{"formula": "WZrN2", "sg": "P-6m2", "xc": "r2SCAN", "electronic DOS in a window of about ±0.4 eV centered on the Fermi energy [states/eV per atom]": 0.379}